Computed values

| Compound | Symmetry | Case | Method | Remark | Isotropic ²⁹Si hyperfine parameter A_iso [MHz] | b(²⁹Si) (A∥ = a + 2b) [MHz] |
|---|---|---|---|---|---|---|
| diamond cubic silicon | - | Au_Si–Fe_i, charge -1, spin 2, about Cs symmetry, nucleus: Si with 4 Si at 2.33 to 2.43 Å and 1 Fe at 2.41 Å, 2.41 Å from the atom with the most spin, mean of 2 alike | r2SCAN on HSE06 geometries | the ground state is unsure; the isotropic part lacks core polarization | 0.64 | 1.57 |
| hafnon (hafnium orthosilicate) | - | N_O–Y_Hf, charge 0, spin 1, about Cs symmetry, nucleus: Si with 3 O at 1.58 to 1.60 Å and 1 N at 1.77 Å, 1.77 Å from the atom with the most spin | DFT-HSE06 | the isotropic part lacks core polarization | 25.1 | -0.34 |
| 4H-silicon carbide | - | Au_Si defect, 4H polytype, charge -2, spin 1/2, on the hexagonal site of Si, about Cs symmetry, nucleus: Si with 4 C at 1.82 to 1.90 Å, 3.1 Å from the atom with the most spin, mean of 4 alike | r2SCAN on HSE06 geometries | the isotropic part lacks core polarization | 12.1 | -0.33 |
| alpha-quartz silicon dioxide | P3221 | S_O–Zr_Si, charge -1, spin 1/2, about C1 symmetry, nucleus: Si with 3 O at 1.63 Å and 1 S at 2.02 Å, 3.37 Å from the atom with the most spin | DFT-HSE06 | the isotropic part lacks core polarization | 0.94 | -2.43 |
| β-silicon nitride | P63/m | Mg_Si–Si_N, charge -2, spin 1/2, on the N site with 3 Si at a mean 1.74 Å, about Cs symmetry, nucleus: Si with 3 N at 1.76 to 1.78 Å and 1 Si at 2.21 Å, 2.21 Å from the atom with the most spin, mean of 2 alike | DD-PBE0 on HSE06 geometries | the isotropic part lacks core polarization | 22.2 | -2.55 |
| zinc-blende Si0.5Ge0.5 | F-43m | Ta_Si defect, an ordered alloy, charge 0, spin 1/2, about D2d symmetry, nucleus: Si with 4 Ge at 2.39 to 2.40 Å, 7.87 Å from the atom with the most spin, mean of 8 alike | DFT-HSE06 | the isotropic part lacks core polarization | -1.48 | 0.09 |
| sinoite (disilicon dinitride oxide) | - | Cr_Si defect, charge 0, spin 1, about C1 symmetry, nucleus: Si with 1 O at 1.62 Å and 3 N at 1.71 to 1.73 Å, 3.0 Å from the atom with the most spin | DD-PBE0 on HSE06 geometries | the isotropic part lacks core polarization | -8.69 | -1.07 |
| h-boron nitride | - | Al_B–Si_B, at the measured lattice, charge 0, spin 1/2, about C1 symmetry, nucleus: Si with 3 N at 1.68 to 1.71 Å, part of the defect and with the most spin | r2SCAN on HSE06 geometries | the isotropic part lacks core polarization | -795 | -59.2 |
| zirconium orthosilicate | I41/amd | Y_Zr defect, charge 0, spin 1/2, about C1 symmetry, nucleus: Si with 4 O at 1.60 to 1.66 Å, 1.66 Å from the atom with the most spin | DD-PBE0 on HSE06 geometries | the defect's images may have set the spin's place; the isotropic part lacks core polarization | 23.7 | -0.86 |
| cubic indium(III) phosphide | F-43m | P_In–Si_In, charge +2, spin 1/2, about Cs symmetry, nucleus: Si with 4 P at 2.28 to 2.30 Å, part of the defect, 2.28 Å from the atom with the most spin | PBEsol on HSE06 geometries | the isotropic part lacks core polarization | -26.1 | -3.30 |